Compound	Symmetry	System	Method	Remark	Result
rhombohedral MgIn₂N₂	No. 166	-	r2SCAN	-	mean force-constant self-term for Mg 95 N/m; mean force-constant self-term for In 193 N/m; mean force-constant self-term for N 170 N/m
rhombohedral AgBS₂	No. 161	-	HSE06	-	electronic part of the relative permittivity (ε_el) 4.68; refractive index (RI) 2.16; optical birefringence 0.346; reflectivity below the band gap 0.135; electronic polarizability α_e 11.2 Å³ per formula unit
CuMn2F9	P-3m1	-	r2SCAN+U	has imaginary modes	maximum imaginary frequency in the phonon spectrum (given as negative) -100 cm-1
Sr-åkermanite (Sr2MgSi2O7)	P-421m	holes	r2SCAN + SOC	-	maximum power factor per unit relaxation time (PF/τ) at 300 K 18 ×10¹⁰ W/(m K² s); maximum power factor per unit relaxation time (PF/τ) at 600 K 25 ×10¹⁰ W/(m K² s); maximum power factor per unit relaxation time (PF/τ) at 900 K 25 ×10¹⁰ W/(m K² s)
Ba2ZrVO6	I4/mmm	-	r2SCAN+U	-	vibrational contribution to the free energy at 50 K 56 meV/atom; vibrational contribution to the free energy at 100 K 54 meV/atom; vibrational contribution to the free energy at 200 K 43 meV/atom; vibrational contribution to the free energy at 298 K 24 meV/atom; vibrational contribution to the free energy at 600 K -73 meV/atom; vibrational contribution to the free energy at 1000 K -259 meV/atom
MnSc2Se2S2	Cm	-	r2SCAN and PBEsol+U	-	electronic part of the relative permittivity (ε_el) 9.09; ε_ionic 11.0; refractive index (RI) 3.02; optical birefringence 0.254; reflectivity below the band gap 0.252; electronic polarizability α_e 26.3 Å³ per formula unit
Ca3SF3	R-3	-	r2SCAN	-	Ca root mean square displacement (1D RMSD) at 0 K 0.050 angstrom; S root mean square displacement (1D RMSD) at 0 K 0.051 angstrom; F root mean square displacement (1D RMSD) at 0 K 0.064 angstrom
Ba2NF	R-3m	-	HSE06	-	electronic part of the relative permittivity (ε_el) 4.39; refractive index (RI) 2.09; optical birefringence 0.212; reflectivity below the band gap 0.125; electronic polarizability α_e 11.6 Å³ per formula unit